Calculated properties

Formula; Symmetry; Case; Functional; Remark; Surface formation energy [J/m²]
double perovskite Ba₂CaO₆Te; -; (110) facet, d_slab = 11.8 Å; DFT-PBEsol; -; 1.11
Pb5Se4Te; I4/mmm; (110) surface, 12.4 Å film; r²SCAN+SOC; doubtful: it includes the strain energy of another functional's geometry; 0.12
Ag₃Pd₅; Fmmm; (110) facet, d_slab = 6.8 Å; hybrid DFT (HSE06); doubtful: it includes the strain energy of another functional's geometry; 1.09
Tc2P3; C2/m; (100) surface, 20.4 Å film; DFT (r2SCAN); -; 1.30
AlAuS₂; P4₂/m; (101) facet, d_slab = 16.7 Å; MACE-MPA-0 (machine-learned potential); -; 0.32
KClF2; R-3m; (11-20) surface, 13.0 Å film; PET-MAD-S 1.6+D3(BJ) (machine-learned potential); -; 0.23
Co₄Ni₂Pt; R3m; (112̄0) facet, d_slab = 3.8 Å; MACE-MPA-0 (machine-learned potential); -; 2.27
FeNi₅Pd₂; I4/mmm; (100) facet, d_slab = 9.1 Å; DFT (r2SCAN); -; 2.14
CrB-type manganese monoboride; -; (001) facet, d_slab = 13.2 Å; DFT (LDA); doubtful: it includes the strain energy of another functional's geometry; 3.75
Br₂Cl₄Tl₂W; C2/m; (110) facet, d_slab = 11.4 Å; HSEsol; doubtful: it includes the strain energy of another functional's geometry; 0.00
CoFe₄NiPd₂; P4mm; (110) facet, d_slab = 7.5 Å; DFT-PBEsol; -; 2.37
NbNiRh; Amm2; (100) facet, d_slab = 13.5 Å; r²SCAN+rVV10; -; 2.81
Mg2ZnN2; C2/m; (100) surface, 9.3 Å film; DFT-PBEsol; -; 1.20
Ti2RuCoSi2; Pmn21; (100) surface, 7.6 Å film; DFT (r2SCAN); -; 2.63
gamma-copper(I) iodide; -; (110) facet, d_slab = 12.6 Å; rVV10; doubtful: it includes the strain energy of another functional's geometry; 0.28
LaNi₂Si₂; P4/nmm; (100) facet, d_slab = 6.1 Å; DFT-PBEsol; -; 1.59
B₂Co₂Mg; I4/mmm; (100) facet, d_slab = 5.1 Å; DFT (LDA); doubtful: it includes the strain energy of another functional's geometry; 2.98
O₆Ti₂U; C2/m; (110) facet, d_slab = 3.4 Å; DFT-PBEsol; -; 0.78
F₄MgPd; Cmmm; (010) facet, d_slab = 6.7 Å; DFT (r2SCAN); -; 0.54
Bi₂CaZn₂; P3̄m1; (112̄0) facet, d_slab = 9.1 Å; PBEsol+D3(BJ); doubtful: it includes the strain energy of another functional's geometry; 0.79
HgIn₆Te₄; P1̄; (110) facet, d_slab = 4.0 Å; MACE-MPA-0 (machine-learned potential); -; 0.14
InAuZrTe3; P21/m; (010) surface, 4.1 Å film; DFT (r2SCAN); doubtful: it includes the strain energy of another functional's geometry; 0.22
SrSeO4; I41/a; (001) surface, 6.1 Å film; HSE03; doubtful: it includes the strain energy of another functional's geometry; 0.37
CGeSi₂; Fmm2; (110) facet, d_slab = 9.7 Å; hybrid DFT (HSE06); doubtful: it includes the strain energy of another functional's geometry; 1.24